Ti3MnTe6 in R-3 / r2SCAN / states at the Fermi level per eV per atom of its element (Mn 3d): 0.21 / states at the Fermi level per eV per atom of its element (Ti 3d): 1.26 / states at the Fermi level per eV per atom of its element (Te 5s): 0.004 / states at the Fermi level per eV per atom of its element (Te 5p): 0.12
Au2Mg10Ba in Fmmm / r2SCAN / states at the Fermi level per eV per atom of its element (Ba 5d): 1.54 / states at the Fermi level per eV per atom of its element (Au 5d): 0.093
InRh3La2Ge4 in P-4m2 / r2SCAN / states at the Fermi level per eV per atom of its element (La 5d): 0.59 / states at the Fermi level per eV per atom of its element (La 4f): 0.090 / states at the Fermi level per eV per atom of its element (Rh 4d): 0.57 / states at the Fermi level per eV per atom of its element (In 5s): 0.018 / states at the Fermi level per eV per atom of its element (In 5p): 0.21 / states at the Fermi level per eV per atom of its element (Ge 4s): 0.029
RhFeMg in P4/nmm / r2SCAN / states at the Fermi level per eV per atom of its element (Fe 3d): 0.30 / states at the Fermi level per eV per atom of its element (Rh 4d): 0.29
La5GeBi2 in Pnma / r2SCAN+rVV10 / states at the Fermi level per eV per atom of its element (La 5d): 0.81 / states at the Fermi level per eV per atom of its element (La 4f): 0.069 / states at the Fermi level per eV per atom of its element (Ge 4s): 0.010 / states at the Fermi level per eV per atom of its element (Ge 4p): 0.13 / states at the Fermi level per eV per atom of its element (Bi 6s): 0.007 / states at the Fermi level per eV per atom of its element (Bi 6p): 0.074
YMg2Au4Zn in R-3m / r2SCAN / states at the Fermi level per eV per atom of its element (Y 4d): 1.05 / states at the Fermi level per eV per atom of its element (Au 5d): 0.072 / states at the Fermi level per eV per atom of its element (Zn 3d): 0.006
ordered Zr0.5Ti0.5Rh in P4/mmm / r2SCAN / states at the Fermi level per eV per atom of its element (Zr 4d): 1.42 / states at the Fermi level per eV per atom of its element (Ti 3d): 0.84 / states at the Fermi level per eV per atom of its element (Rh 4d): 0.44
Sn8AlSr4 in Pmm2 / r2SCAN / states at the Fermi level per eV per atom of its element (Sr 4d): 0.40 / states at the Fermi level per eV per atom of its element (Al 3p): 0.14 / states at the Fermi level per eV per atom of its element (Sn 5s): 0.038 / states at the Fermi level per eV per atom of its element (Sn 5p): 0.49
PdMgLaSi2 in I-4m2 / r2SCAN / states at the Fermi level per eV per atom of its element (La 5d): 0.42 / states at the Fermi level per eV per atom of its element (La 4f): 0.063 / states at the Fermi level per eV per atom of its element (Pd 4d): 0.15 / states at the Fermi level per eV per atom of its element (Si 3p): 0.24
Co5SrP3 in Cmcm / r2SCAN / states at the Fermi level per eV per atom of its element (Sr 4d): 0.13 / states at the Fermi level per eV per atom of its element (Co 3d): 0.51 / states at the Fermi level per eV per atom of its element (P 3p): 0.11
TiPd2Ge in I4/mmm / r2SCAN / states at the Fermi level per eV per atom of its element (Pd 4d): 0.20 / states at the Fermi level per eV per atom of its element (Ti 3d): 0.44 / states at the Fermi level per eV per atom of its element (Ge 4s): 0.026 / states at the Fermi level per eV per atom of its element (Ge 4p): 0.16
InZn2Au2AgY3 in Amm2 / r2SCAN / states at the Fermi level per eV per atom of its element (Y 4d): 1.04 / states at the Fermi level per eV per atom of its element (Ag 4d): 0.045 / states at the Fermi level per eV per atom of its element (Au 5d): 0.064 / states at the Fermi level per eV per atom of its element (Zn 3d): 0.008 / states at the Fermi level per eV per atom of its element (In 5s): 0.049 / states at the Fermi level per eV per atom of its element (In 5p): 0.59